Calculated properties

Within HSE06 on r2SCAN geometries, an In atom (bonded to 5 O; 3.28 Å from the defect) at an O vacancy (charge 0; the missing O was bonded to 1 In, 1 Ga and 1 Zn; nearest metals Ga at 1.5 Å, Zn at 1.7 Å, In at 2.3 Å, Zn at 3.0 Å and Zn at 3.2 Å) in amorphous InGaZnO4 of low density (5.24 g/cm³) (remark: such values missed their lab check, which had only other elements; a learned potential made the glass; the structure isn't a minimum in HSE06) is found to have a quadrupole coupling constant C_Q of ¹¹⁵In of -156 MHz.
An In atom (bonded to 5 O; 3.58 Å from the defect) at interstitial H (charge +1; as a hydroxyl; nearest metals Zn at 2.4 Å, Zn at 2.5 Å, Zn at 2.6 Å, In at 2.8 Å and In at 3.6 Å) in amorphous 4:2:3 indium-gallium-zinc oxide was studied in LAK on r2SCAN geometries (remark: such values missed their lab check, which had only other elements; a learned potential made the glass; includes a lasting rearrangement of the glass; the sign means little, as η is near 1), where its quadrupole coupling constant C_Q of ¹¹⁵In equals 140 MHz.
An In atom (bonded to 6 O; 3.68 Å from the defect) at an O vacancy (charge 0; the missing O was bonded to 2 In and 1 Ga; nearest metals Ga at 1.6 Å, In at 2.0 Å, In at 2.6 Å, In at 2.9 Å and In at 3.7 Å) in amorphous In-Ga-O with In:Ga = 3:1 was studied in HSE06 on r2SCAN geometries (remark: such values missed their lab check, which had only other elements; a learned potential made the glass), where its quadrupole coupling constant C_Q of ¹¹⁵In equals 232 MHz.
Within HSE06 on r2SCAN geometries, an In atom (bonded to 5 O; to 6 O without the defect; 2.39 Å from the defect) at an O vacancy (charge +2; the missing O was bonded to 1 In and 2 Ga; nearest metals Ga at 2.1 Å, In at 2.4 Å, Ga at 2.5 Å, Ga at 3.2 Å and Ga at 3.4 Å) in amorphous 1:2:1 indium-gallium-zinc oxide (remark: such values missed their lab check, which had only other elements; a learned potential made the glass) is found to have a quadrupole coupling constant C_Q of ¹¹⁵In of 141 MHz.
Within r2SCAN with semicore states, an In atom (bonded to 5 O at 2.02 to 2.26 Å) in amorphous 2:1:2 indium-gallium-zinc oxide (quenched sample no. 4, free of defects) (remark: such values missed their lab check, which had only other elements; a learned potential made the glass) is found to have a quadrupole coupling constant C_Q of ¹¹⁵In of 235 MHz.
Within LAK on r2SCAN geometries, an In atom (bonded to 5 O; 3.92 Å from the defect) at an O vacancy (charge 0; the missing O was bonded to 3 In and 1 Zn; nearest metals In at 1.7 Å, In at 1.8 Å, In at 2.7 Å, Zn at 2.7 Å and In at 3.6 Å) in amorphous 5:1:3 indium-gallium-zinc oxide (remark: such values missed their lab check, which had only other elements; a learned potential made the glass) is found to have a quadrupole coupling constant C_Q of ¹¹⁵In of -121 MHz.
An In atom (bonded to 6 O at 2.10 to 2.28 Å) in amorphous In-Ga-Zn oxide (In:Ga:Zn = 3:1:1) (defect-free, quenched sample 1) was studied in LAK on r2SCAN geometries (remark: such values missed their lab check, which had only other elements; a learned potential made the glass), where its quadrupole coupling constant C_Q of ¹¹⁵In equals -220 MHz.
An In atom (bonded to 6 O at 2.09 to 2.30 Å) in amorphous In-Ga-Zn oxide (In:Ga:Zn = 2:2:1) (defect-free, quenched sample 8) was studied in r²SCAN (remark: such values missed their lab check, which had only other elements; a learned potential made the glass), where its quadrupole coupling constant C_Q of ¹¹⁵In equals -193 MHz and its η (EFG) equals 0.17.
An In atom (neighbours O at 2.08, 2.11, 2.11, 2.15 and 2.21 Å; nearest metal In at 3.12 Å; 2.4 Å from the defect) at interstitial H (charge +1; as a hydroxyl; nearest metals In at 2.4 Å, In at 2.4 Å, In at 2.8 Å, In at 2.9 Å and In at 3.3 Å) in amorphous In2O3 was studied in HSE06 on r2SCAN geometries (remark: such values missed their lab check, which had only other elements; a learned potential made the glass), where its quadrupole coupling constant C_Q of ¹¹⁵In equals 291 MHz and its η (EFG) equals 0.55.
Within r²SCAN, an In atom (bonded to 5 O; to 6 O without the defect; 2.89 Å from the defect) at interstitial H (charge -1; as H on metal; nearest metals In at 1.8 Å, In at 2.5 Å, In at 2.9 Å, Zn at 3.3 Å and Zn at 3.5 Å) in amorphous 4:1:1 indium-gallium-zinc oxide (remark: such values missed their lab check, which had only other elements; a learned potential made the glass; usually not the lowest form at this charge; includes a lasting rearrangement of the glass) is found to have a quadrupole coupling constant C_Q of ¹¹⁵In of 365 MHz and a η (EFG) of 0.31.
An In atom (with a share of the trapped electrons; neighbours O at 2.07, 2.13, 2.18 and 2.28 Å; nearest metal Ga at 2.70 Å; 1.83 Å from the defect) at an O vacancy (charge 0; the missing O was bonded to 2 In, 1 Ga and 1 Zn; nearest metals Ga at 1.6 Å, In at 1.8 Å, Zn at 2.3 Å, In at 2.7 Å and In at 3.5 Å) in amorphous In-Ga-Zn oxide (In:Ga:Zn = 5:1:6) was studied in LAK on r2SCAN geometries (remark: such values missed their lab check, which had only other elements; a learned potential made the glass), where its quadrupole coupling constant C_Q of ¹¹⁵In equals 355 MHz and its η (EFG) equals 0.26.
Within LAK on r2SCAN geometries, an In atom (bonded to 5 O; 3.18 Å from the defect) at interstitial H (charge +1; as a hydroxyl; nearest metals Zn at 2.3 Å, In at 2.6 Å, In at 2.7 Å, In at 2.9 Å and In at 2.9 Å) in amorphous 2:1:1 indium-gallium-zinc oxide (remark: such values missed their lab check, which had only other elements; a learned potential made the glass) is found to have a quadrupole coupling constant C_Q of ¹¹⁵In of 205 MHz.
An In atom (neighbours O at 2.06, 2.12, 2.16 and 2.18 Å; H at 1.87 Å; nearest metal Zn at 3.08 Å; 1.87 Å from the defect) at an O vacancy holding one H (charge +1; as H on metal; the missing O was bonded to 3 In; nearest metals In at 2.1 Å, In at 2.2 Å, In at 2.6 Å, Zn at 3.3 Å and Zn at 3.5 Å) in amorphous 3:1:2 indium-gallium-zinc oxide was studied in r²SCAN (remark: such values missed their lab check, which had only other elements; a learned potential made the glass), where its quadrupole coupling constant C_Q of ¹¹⁵In equals 97 MHz and its η (EFG) equals 0.79.
An In atom (bonded to 5 O and 1 H; to 5 O without the defect; 1.90 Å from the defect) at interstitial H (charge -1; as H on metal; nearest metals Zn at 1.7 Å, In at 1.9 Å, Zn at 2.3 Å, Zn at 2.9 Å and Ga at 3.1 Å) in amorphous 1:1:2 indium-gallium-zinc oxide was studied in r²SCAN (remark: such values missed their lab check, which had only other elements; a learned potential made the glass; usually not the lowest form at this charge; includes a lasting rearrangement of the glass), where its quadrupole coupling constant C_Q of ¹¹⁵In equals -170 MHz and its η (EFG) equals 0.23.
Within HSE06 on r2SCAN geometries, an In atom (bonded to 4 O; 3.05 Å from the defect) at an O vacancy holding one H (charge -1; as H on metal; the missing O was bonded to 3 In; nearest metals In at 2.1 Å, In at 2.1 Å, In at 3.1 Å, In at 3.6 Å and Ga at 3.7 Å) in amorphous 10:1:1 indium-gallium-zinc oxide (remark: such values missed their lab check, which had only other elements; a learned potential made the glass; it may ionize in a larger cell; metals trap two of the electrons, and in HSE06 such forms are almost never as stable as charge +1; includes a lasting rearrangement of the glass) is found to have a quadrupole coupling constant C_Q of ¹¹⁵In of 279 MHz.
An In atom (bonded to 4 O at 2.04 to 2.09 Å) in amorphous In-Zn-O with In:Zn = 5:1 (quenched sample no. 1, free of defects) was studied in HSE06 on r2SCAN geometries (remark: such values missed their lab check, which had only other elements; a learned potential made the glass), where its quadrupole coupling constant C_Q of ¹¹⁵In equals 178 MHz.